## amorphous HfO2 with 6.7 F per nm², reacted NF3 (split into NO (with O from the slab, with no bond to the surface) and 3 × F (on Hf)), coverage 0.84 per nm²
r2SCAN on r2SCAN+rVV10 geometries results
remark: one small patch, and a learned potential made the glass; the surface is metastable, as it has a lower form; other products may be lower
ΔE_vac relative to the adsorbate-free surface: -0.43 eV

## OH-terminated α-Al2O3(0001) with terminal and bridging OH densities of 5.1 and 5.1 nm⁻², respectively, reacted NH3 (turned into NH4 (with H from the slab, with no bond to the surface)), at a coverage of 0.73/nm²
r2SCAN on r2SCAN+rVV10 geometries results
remark: other products may be lower
ΔE_vac relative to the adsorbate-free surface: -0.84 eV